First-principles data

Mg4Rh2Ag3 [P-3m1], (10-10) surface, 15.4 Å film by PBEsol -> density of electronic states g(E) within roughly 0.2 eV on either side of the Fermi level 0.385 states/eV per atom
B2CoMo2, film with its surfaces parallel to the (100) planes, ≈11 Å thick, Co → Rh substitution at the outermost Co sites by r2SCAN -> density of electronic states g(E) within roughly 0.2 eV on either side of the Fermi level 0.667 states/eV per atom
Pd3AgTe [P21/m], (010) surface, 9.4 Å film by HSE06 -> density of electronic states g(E) within roughly 0.2 eV on either side of the Fermi level 0.299 states/eV per atom
Al3Hf3PdRh2 [P-62m, No. 189] by r2SCAN -> density of electronic states g(E) within roughly 0.2 eV on either side of the Fermi level 0.430 states/eV per atom
In3Ni2 (11-20) surface [P-3m1, No. 164], t_film = 6.5 Å by HISS -> density of electronic states g(E) within roughly 0.2 eV on either side of the Fermi level 0.344 states/eV per atom
Bi2OSc4 (1 0 0) surface [I4/mmm, No. 139], t_film = 8.6 Å by PBEsol -> density of electronic states g(E) within roughly 0.2 eV on either side of the Fermi level 1.150 states/eV per atom
FeGaV (1 1 0) surface [I4mm, No. 107], t_film = 10.0 Å by PBEsol -> density of electronic states g(E) within roughly 0.2 eV on either side of the Fermi level 0.930 states/eV per atom
Se8SiTa4 (0 0 1) surface [F-43m, No. 216], t_film = 15.5 Å by LDA -> density of electronic states g(E) within roughly 0.2 eV on either side of the Fermi level 0.362 states/eV per atom
MoRh2 [Pnma], (001) surface, 8.2 Å film by r2SCAN -> density of electronic states g(E) within roughly 0.2 eV on either side of the Fermi level 0.755 states/eV per atom
AuBaMg2 (0 0 1) surface [Cmcm, No. 63], t_film = 8.4 Å by HSE06 -> density of electronic states g(E) within roughly 0.2 eV on either side of the Fermi level 0.483 states/eV per atom
AgLaMgPd (11-20) surface [R3m, No. 160], t_film = 4.6 Å by r2SCAN -> density of electronic states g(E) within roughly 0.2 eV on either side of the Fermi level 0.453 states/eV per atom
NbRh (1 1 0) surface [Pmma, No. 51], t_film = 6.5 Å by PBEsol -> density of electronic states g(E) within roughly 0.2 eV on either side of the Fermi level 1.045 states/eV per atom
GaIr2Ti8 (1 1 0) surface [C2/m, No. 12], t_film = 8.2 Å by r2SCAN -> density of electronic states g(E) within roughly 0.2 eV on either side of the Fermi level 1.016 states/eV per atom
Nb2Si10TaW2 (0 1 0) surface [Fmmm, No. 69], t_film = 8.0 Å by r2SCAN -> density of electronic states g(E) within roughly 0.2 eV on either side of the Fermi level 0.499 states/eV per atom
La3Y2Au3 [Immm], (001) surface, 10.9 Å film by optPBE-vdW -> density of electronic states g(E) within roughly 0.2 eV on either side of the Fermi level 1.501 states/eV per atom
Pd2V, film with its surfaces parallel to the (100) planes, ≈12 Å thick, Pd → Cu substitution at the outermost Pd sites by HSE06 -> density of electronic states g(E) within roughly 0.2 eV on either side of the Fermi level 0.495 states/eV per atom